Computed values

HSE predicts that Sn on Si's site next to interstitial O in α-quartz SiO2 (P3221) (in its lowest form at each charge) (remark: not checked against measurements) has a change in defect formation energy at -1.5% volumetric strain under hydrostatic deformation, charge state 0 of 81 meV, a change in defect formation energy at +1.5% volumetric strain under hydrostatic deformation, charge state 0 of -72 meV, a strain-induced shift in formation energy under -2% in-plane biaxial strain on (001), charge state q = 0 of 152 meV, a strain-induced shift in formation energy under +2% in-plane biaxial strain on (001), charge state q = 0 of -133 meV, a change in defect formation energy at -1% strain under uniaxial stress along [100] for charge state 0, most favorable orientation of 14 meV and a change in defect formation energy at +1% strain under uniaxial stress along [100] for charge state 0, most favorable orientation of -48 meV.
HSE gives Ga on Zr's site next to N on O's site in monoclinic ZrO2 (P21/c) (in its lowest form at each charge) (remark: the supercell may bias an open shell's anisotropy; not checked against measurements) a change in defect formation energy at -1.5% volumetric strain under hydrostatic deformation, charge state +3, Fermi level at the VBM of 96 meV, a change in defect formation energy at +1.5% volumetric strain under hydrostatic deformation, charge state +3, Fermi level at the VBM of -140 meV, an E_form(ε_biax = -2%) − E_form(ε_biax = 0), (001) plane, q = +3, E_F = E_V of -37 meV, an E_form(ε_biax = +2%) − E_form(ε_biax = 0), (001) plane, q = +3, E_F = E_V of -231 meV, a strain-induced shift in formation energy for charge state q = +3 with E_F at the valence band maximum, uniaxial stress along [100], ε = -1% of -1 meV and a strain-induced shift in formation energy for charge state q = +3 with E_F at the valence band maximum, uniaxial stress along [100], ε = +1% of -19 meV.
HSE gives a Be–vacancy defect pair (Be(Ga)–V(O)) in monoclinic gallium oxide (in its lowest form at each charge) (remark: not checked against measurements) a change in defect formation energy at -1.5% volumetric strain under hydrostatic deformation, charge state -1, Fermi level at the VBM of -47 meV, a change in defect formation energy at +1.5% volumetric strain under hydrostatic deformation, charge state -1, Fermi level at the VBM of 32 meV, an E_form(ε_biax = -2%) − E_form(ε_biax = 0), (001) plane, q = -1, E_F = E_V of -184 meV, an E_form(ε_biax = +2%) − E_form(ε_biax = 0), (001) plane, q = -1, E_F = E_V of 35 meV, a strain-induced shift in formation energy for charge state q = -1 with E_F at the valence band maximum, uniaxial stress along [100], ε = -1% of 72 meV and a strain-induced shift in formation energy for charge state q = -1 with E_F at the valence band maximum, uniaxial stress along [100], ε = +1% of -76 meV.
HSE gives La on Hf's site next to Y on Hf's site in HfSiO4 (I41/amd) (in its lowest form at each charge) (remark: the supercell may bias an open shell's anisotropy; not checked against measurements) a change in defect formation energy at -1.5% volumetric strain under hydrostatic deformation, charge state -1, Fermi level at the VBM of 578 meV, a change in defect formation energy at +1.5% volumetric strain under hydrostatic deformation, charge state -1, Fermi level at the VBM of -574 meV, an E_form(ε_biax = -2%) − E_form(ε_biax = 0), (001) plane, q = -1, E_F = E_V of 985 meV, a ΔE_form (-1% strain, uniaxial stress ∥ [100], q = -1, E_F at VBM, most stable orientation) of 208 meV and a ΔE_form (+1% strain, uniaxial stress ∥ [100], q = -1, E_F at VBM, most stable orientation) of -233 meV.
HSE predicts that an In–Te defect pair (In(Si)–Te(Si)) in diamond cubic silicon (in its lowest form at each charge) has a change in defect formation energy at -1.5% volumetric strain under hydrostatic deformation, charge state 0 of 207 meV, a change in defect formation energy at +1.5% volumetric strain under hydrostatic deformation, charge state 0 of -204 meV, a change in defect formation energy at -1% strain under uniaxial stress along [110] for charge state 0, most favorable orientation of 53 meV and a change in defect formation energy at +1% strain under uniaxial stress along [110] for charge state 0, most favorable orientation of -120 meV.
HSE gives an Al–N defect pair (Al(Y)–N(O)) in C-type yttrium oxide (in its lowest form at each charge) (remark: not checked against measurements) a change in defect formation energy at -1.5% volumetric strain under hydrostatic deformation, charge state -1, Fermi level at the VBM of -140 meV, a change in defect formation energy at +1.5% volumetric strain under hydrostatic deformation, charge state -1, Fermi level at the VBM of 131 meV, an E_f(ε) − E_f(0) for charge state q = -1 with E_F at the VBM, biaxial strain ε = -2% in the (001) plane, most favorable orientation of -275 meV, an E_f(ε) − E_f(0) for charge state q = -1 with E_F at the VBM, biaxial strain ε = +2% in the (001) plane, most favorable orientation of 35 meV, a ΔE_form (-1% strain, uniaxial stress ∥ [110], q = -1, E_F at VBM, most stable orientation) of -56 meV and a ΔE_form (+1% strain, uniaxial stress ∥ [110], q = -1, E_F at VBM, most stable orientation) of -8 meV.